When GaP0.375Sb0.625/GaAs0.8125P0.1875 on GaAs(001) is calculated with HSE06 + SOC, the Ec(GaAs0.8125P0.1875) - Ec(GaP0.375Sb0.625) is -0.157 eV, the Ev(GaP0.375Sb0.625) - Ev(GaAs0.8125P0.1875) is 0.697 eV, the calculated bandgap of GaP0.375Sb0.625 is 0.919 eV and the calculated bandgap of GaAs0.8125P0.1875 is 1.459 eV. When the GaSb–GaAs1−xSbx (x = 0.8125) heterointerface, pseudomorphic on GaSb(110) is calculated with HSE06 + SOC, the Ec(GaAs0.1875Sb0.8125) - Ec(GaSb) is -0.329 eV, the Ev(GaSb) - Ev(GaAs0.1875Sb0.8125) is 0.048 eV, the calculated bandgap of GaSb is 0.593 eV and the calculated bandgap of GaAs0.1875Sb0.8125 is 0.312 eV. When a crystalline Zr3Ti electrode on Al2O3, with 2 interfacial O atoms per nm² is calculated with DFT (r2SCAN) (remark: a learned potential made the glass; this method failed its lab check), the Φm,eff is 3.789 eV. We ran DFT (r2SCAN) on NiSi(010)/Si(001) interface with Al substituted for Si (1.69·10¹⁴ at./cm²) (remark: an idealized interface; this method failed its lab check) and found that its energy at the Si site in bulk NiSi relative to the main interface site is 0.17 eV. We ran r2SCAN with HSE06 band edges on a crystalline Zr3Nb electrode on ZrO2, with 4.5 interfacial O atoms per nm² (remark: a learned potential made the glass; doubtful) and found that its Schottky barrier to the valence band is 4.265 eV. When hexagonal Zr(10-10) deposited on hexagonal YSF(0001) is calculated with r2SCAN+rVV10 with HSE06 band edges (remark: this method failed a lab check: a barrier's change between two metals on one substrate), the Schottky barrier to the conduction band is 0.50 eV and the Schottky barrier to the valence band is 3.04 eV. We ran DFT (r2SCAN) on B0.9Mg0.1O1.45 deposited on GaN (remark: a learned potential made the glass) and found that its density of the dielectric is 1.690 g/cc and its insulator's high-frequency relative permittivity ε∞ is 2.022. We ran DFT (r2SCAN) on the ScRh3/GaN(000-1) interface and found that its interface energy per unit area is 0.69 J m-2.